crystal & system & theory & remark & log₁₀ of uptake rate on NiAl(110) over SiOCH (lower limit, 250 °C) & log₁₀ of uptake rate on NiAl(110) over SiOCH (lower limit, 350 °C) & upper limit of log10 of the uptake rate on NiAl(110) over that on SiOCH at 250 °C & upper limit of log10 of the uptake rate on NiAl(110) over that on SiOCH at 350 °C \\
\hline
bare NiAl(110) versus methylated amorphous SiO2 (a model of SiOCH), with 2.8 Si-CH3 and 1.4 OH per nm² & initial uptake of tricarbonyl(2,3-dimethylbutadiene)ruthenium with no inhibitor, precursor gas at 10 Pa & transition-state theory on r2SCAN+rVV10 (no better than guessing on published processes) & this method missed its lab check on sticking probabilities; first steps on ideal surfaces, not a film's selectivity; one patch of a glass that a learned potential made; the limits are for a further step that takes 1 s or no time; the slab may have a lower form; this approach missed its lab check on selectivity; uptake on NiAl(110) may be too high; uptake on SiOCH may be too low & 12.0 & 10.9 & 13.6 & 13.5 \\